Computed values

Q: What does r2SCAN give for Au$_2$Zn [Cmcm]?
A: The density of states at the Fermi energy is 0.23 per eV per atom.

Task: estimate the r2SCAN+rVV10 result for C$_{21}$H$_{14}$O$_2$Se [P1].
Answer: carbon 2p occupation number per atom 2.8, band center ε_2p − E$_{VBM}$ of occupied C states -5.10 eV, hydrogen 1s occupation number per atom 0.7, band center ε_1s − E$_{VBM}$ of occupied H states -6.08 eV, oxygen 2p occupation number per atom 4.2 and band center ε_2p − E$_{VBM}$ of occupied O states -4.72 eV

Q: What does r2SCAN give for Sc$_4$AgInAl$_2$ [R-3m]?
A: The compression modulus is 81 GPa.

Task: estimate the r2SCAN with spin–orbit coupling result for LaFe$_2$B$_2$ [I4/mmm].
Answer: magnetocrystalline anisotropy constant 1.31 MJ/m³ and magneto-crystalline anisotropy energy E$_{MCA}$ 0.28 meV per magnetic atom